Simulation summary

ordered W₀.₇₅Mo₀.₂₅Se₂ (space group #187), +1.2% biaxial strain in the (0001) plane by rVV10 -> lowest optical-branch frequency at the BZ center (negative for an imaginary mode) 14.44 cm⁻¹
Be₂HgZn₃O₆ (space group #156) by r2SCAN -> lowest optical-branch frequency at the BZ center (negative for an imaginary mode) 13.63 cm⁻¹
Na₄AuBr₂Cl (space group #10) by PBEsol -> lowest optical-branch frequency at the BZ center (negative for an imaginary mode) 39.65 cm⁻¹, average ε∞ 3.561, n_avg (long-wavelength limit, mean over directions) 1.887
lead diselenide (space group #140), +1.5% uniaxial strain along [100], other dimensions held by PET-OMAD-S (machine-learned potential) -> lowest optical-branch frequency at the BZ center (negative for an imaginary mode) -52.40 cm⁻¹
rhenium diboride (space group #166) by HSE06 -> lowest optical-branch frequency at the BZ center (negative for an imaginary mode) 87.72 cm⁻¹
Sn₄S₂SeTe (space group #12) by PET-OMat-S (machine-learned potential) -> lowest optical-branch frequency at the BZ center (negative for an imaginary mode) -48.15 cm⁻¹
MnFeB₂ (space group #38), +4.5% biaxial strain in the (001) plane, other dimensions held by r2SCAN -> lowest optical-branch frequency at the BZ center (negative for an imaginary mode) 174.9 cm⁻¹
SrHg₂Sn₂ (space group #139) by r2SCAN -> lowest optical-branch frequency at the BZ center (negative for an imaginary mode) -33.12 cm⁻¹